Computed values

| Formula | Symmetry | System | Method | Result |
|---|---|---|---|---|
| hexagonal La3MnSb5 | P63/mcm | - | PBEsol+DMFT | maximum dynamically screened moment of a d shell in the paramagnetic state 3.280 μB; maximum short-time (τ = 0) d-shell moment 3.475 μB |
| orthorhombic CoSbTe | Pmn21 | on the lattice of IrSbTe | PBEsol+DMFT | maximum dynamically screened moment of a d shell in the paramagnetic state 0.128 μB; maximum short-time (τ = 0) d-shell moment 1.385 μB; mass enhancement factor 1.353 |
| orthorhombic Mn3Al5 | Cmmm | +1.5% biaxial strain in the (001) plane | PBEsol+DMFT | maximum dynamically screened moment of a d shell in the paramagnetic state 2.394 μB; maximum short-time (τ = 0) d-shell moment 2.844 μB |
| cubic ZrIrCo4 | F-43m | +0.5% uniaxial strain along [001] | PBEsol+DMFT | maximum dynamically screened moment of a d shell in the paramagnetic state 0.665 μB; maximum short-time (τ = 0) d-shell moment 1.560 μB; mass enhancement factor 1.911 |
| tetragonal CrGeAl2 | I4/mmm | +1.8% shear strain between [100] and [001] | PBEsol+DMFT | maximum dynamically screened moment of a d shell in the paramagnetic state 1.820 μB; maximum short-time (τ = 0) d-shell moment 2.564 μB |
| hexagonal PtNi4In | P-6m2 | - | PBEsol+DMFT | maximum dynamically screened moment of a d shell in the paramagnetic state 0.273 μB; maximum short-time (τ = 0) d-shell moment 1.034 μB; mass enhancement factor 1.841 |
| CoNiW2P4 | P-3m1 | - | PBEsol+DMFT | maximum dynamically screened moment of a d shell in the paramagnetic state 0.086 μB; maximum short-time (τ = 0) d-shell moment 1.310 μB; mass enhancement factor 1.119 |
| monoclinic PtFe4Ni3 | C2 | - | PBEsol+DMFT | maximum dynamically screened moment of a d shell in the paramagnetic state 2.378 μB; maximum short-time (τ = 0) d-shell moment 2.677 μB |
| orthorhombic VTe | Cmcm | -1% biaxial strain in the (001) plane | PBEsol+DMFT | maximum dynamically screened moment of a d shell in the paramagnetic state 2.731 μB; maximum short-time (τ = 0) d-shell moment 2.988 μB |
| tetragonal ZrTi2Zn3 | P4/mmm | - | PBEsol+DMFT | maximum dynamically screened moment of a d shell in the paramagnetic state 0.174 μB; maximum short-time (τ = 0) d-shell moment 1.737 μB; mass enhancement factor 1.188 |
| monoclinic Cd3Y4Fe2 | P2/m | - | PBEsol+DMFT | maximum dynamically screened moment of a d shell in the paramagnetic state 1.279 μB; maximum short-time (τ = 0) d-shell moment 2.089 μB; mass enhancement factor 2.107 |
| cubic CsMnCl3 | - | +1.5% biaxial strain in the (001) plane | PBEsol+DMFT | maximum dynamically screened moment of a d shell in the paramagnetic state 4.851 μB; maximum short-time (τ = 0) d-shell moment 4.866 μB |
| cubic Mn2CoIn | F-43m | +3.6% biaxial strain in the (001) plane, other dimensions held | PBEsol+DMFT | maximum dynamically screened moment of a d shell in the paramagnetic state 3.501 μB; maximum short-time (τ = 0) d-shell moment 3.671 μB |
| orthorhombic LaNiO3 | Imma | - | PBEsol+DMFT | maximum dynamically screened moment of a d shell in the paramagnetic state 0.545 μB; maximum short-time (τ = 0) d-shell moment 1.343 μB; mass enhancement factor 2.647 |
| rhombohedral HfV3O6 | R-3 | -1.6% biaxial strain in the (0001) plane | PBEsol+DMFT | maximum dynamically screened moment of a d shell in the paramagnetic state 0.000 μB; maximum short-time (τ = 0) d-shell moment 1.618 μB |
| CrPt | Pmma | - | PBEsol+DMFT | maximum dynamically screened moment of a d shell in the paramagnetic state 3.533 μB; maximum short-time (τ = 0) d-shell moment 3.777 μB |